Computed values

Crystal & System & Method & Remark & ²H quadrupolar coupling constant (C_Q) [MHz] & η (EFG) \\
\hline
a-InGaZnO4 (low density, 4.75 g/cc) & H atom (of a hydroxyl; nearest O at 0.983 and 1.90 Å; its O has Ga at 1.85 Å (which has 4 O), In at 2.22 Å (5 O)) at interstitial H (charge -1; as a hydroxyl; nearest metals Ga at 2.3 Å, In at 2.6 Å, Zn at 3.0 Å, Ga at 3.1 Å and In at 3.1 Å) & LAK on r2SCAN geometries & such values missed their lab check, which had only other elements; a learned potential made the glass; metals trap two of the electrons, and in HSE06 such forms are almost never as stable as charge +1 & 0.239 & 0.11 \\